First-principles data

Within r2SCAN+rVV10, a SrRuO₃/t-PbTiO₃ (P4mm)/SrRuO₃ (001) junction with RuO₂-terminated electrodes at zero bias (short circuit) (17 cation planes thick, ending in PbO, cubic perovskite SrRuO3 strained to fit the film, abrupt single-domain model, with La in place of all the outermost cations at its top interface, polarized away from the top interface, reached by spontaneous reversal from the opposite polarity) (remark: not checked against measurements) is found to have an out-of-plane strain ε_zz in the middle of the film (vs. bulk at the same in-plane lattice constants) of -1.6 % and a mean out-of-plane polar cation–anion displacement δ_z in the bulk crystal of 0.41 Å.